DFT results

Calculations on the F_{i}–N_{C} complex in 4H-SiC (4H polytype, charge +1, spin 1/2, on the quasi-cubic site of C, about Cs symmetry, nucleus: C with 4 Si at 1.88 to 1.92 Å, 3.12 Å from the atom with the most spin, mean of 2 alike) with HSE06 (remark: this charge is never the stable one) yield a smallest-magnitude principal component of the carbon-13 HFC tensor of 1.75 MHz, an intermediate-magnitude principal value of the ¹³C hyperfine tensor of 2.00 MHz, a largest-magnitude principal component of the carbon-13 HFC tensor of 6.41 MHz and a core-polarization correction to the ¹³C Fermi-contact hyperfine coupling of -1.22 MHz.